Simulation summary

TiReC2 (No. 194)
functional: r²SCAN
volume per atom: 9.9 Å³ per atom

Bi2MgTe4 (No. 166)
functional: r²SCAN+rVV10
volume per atom: 32.6 Å³ per atom

Y2CO (No. 141)
functional: r²SCAN
volume per atom: 15.2 Å³ per atom

CsCuMoO4 (No. 216)
functional: HSE
volume per atom: 23.3 Å³ per atom